compound  symmetry  theory  result
AgRh₄Sn₃Sr₂  #115  r2SCAN  unscreened Drude plasma energy 3.23 eV; minimum unscreened ħω_p over polarizations 2.62 eV; energy of the lowest-lying plasmon 12.13 eV; LSPR quality factor −ε′/ε″ (λ = 633 nm) 0.21; solar absorptance of an opaque sample 41 %; T_vis of a 10 nm film 31 %
B₂Eu₃Ni₁₃  #191  r2SCAN  Bader volume averaged over Eu sites 16.8 Å³; Bader volume averaged over Ni sites 12.8 Å³; Bader volume averaged over B sites 7.7 Å³
CuGaNiZr  #216  r2SCAN  mean atoms-in-molecules (AIM) charge on Zr 1.51 e; mean atoms-in-molecules (AIM) charge on Ni -0.82 e; mean atoms-in-molecules (AIM) charge on Cu -0.52 e; mean atoms-in-molecules (AIM) charge on Ga -0.17 e
Al₆Ca₃Pd₅  #59  r2SCAN  Ca 3d partial density of states at the Fermi level per eV per Ca atom 0.36; Pd 4d partial density of states at the Fermi level per eV per Pd atom 0.19; Al 3p partial density of states at the Fermi level per eV per Al atom 0.54
BaKNpS₄  #107  HSE06  calculated smallest valence-to-conduction band separation at the same k-point 1.51 eV
Mn₂SnTi  #225  r2SCAN  Mn local moment 3.47 Bohr magnetons; Ti local moment -1.39 Bohr magnetons; Sn local moment -0.04 Bohr magnetons
GdO₈P₂Tl  #119  r2SCAN  size of the spin moment per gadolinium atom with spin-orbit interaction included 6.85 Bohr magnetons; total spin mag. moment incl. SO coupling 6.97 μB per formula unit
Br₆SbY  #5  r2SCAN + spin-orbit coupling  spin splitting of the valence band 54 meV; CB spin splitting 120 meV
Al₂Mg₂Tm₃  #65  r2SCAN  width of the hyperbolic frequency range 0.00 eV; mean ε2 over 800–2500 nm (interband only, no Drude term) 35
Nb4W3  Cm  r2SCAN  Nb 4d partial density of states at the Fermi level per eV per Nb atom 0.73; W 5d partial density of states at the Fermi level per eV per W atom 0.50
P₂Sc₃Se  #194  r2SCAN  atomic volume 19.4 Å³ per atom
Ag₃Ba₂Sb₄Sn  #115  r2SCAN+rVV10  mean ε2 over 800–2500 nm (interband only, no Drude term) 10